Computed values

In4Al2P3As3 (Cm) / r²SCAN / length of lattice vector a 7.169 angstrom / b 4.149 angstrom / lattice parameter c 20.33 angstrom / density 4.564 g/cm³ / average nearest-neighbor distance ⟨dNN⟩ 2.488 angstrom / As–neighbour distance averaged over the 4 closest atoms 2.579 angstrom
Ag4Zn4AlGa3Te12 (P1) / TM (remark: doubtful: it includes the strain energy of another functional's geometry) / formation energy referenced to the Cm phases of AgZnGaTe3 and AgZnAlTe3 0.130 meV/atom
Pd6CuZn2 (Fmmm) / vdW-DF-cx (remark: doubtful: it includes the strain energy of another functional's geometry) / formation energy per atom -0.34 eV atom⁻¹
MgCo (Fd-3m), V_Mg^{×}, 24-atom cell, Co-rich growth conditions / HSE06 (remark: doubtful: it includes the strain energy of another functional's geometry) / defect formation enthalpy ΔHf 0.86 eV